wurtzite AlN with Zn on 16.7% of the cation sites and Si on 16.7% of the cation sites, (0001) film at -2% biaxial strain, one quasi-random Al32Zn8Si8N48 cell by HSE06 on r2SCAN+rVV10 geometries (remark: this method missed its lab check) -> theoretical band gap (counting any defect levels) 4.02 eV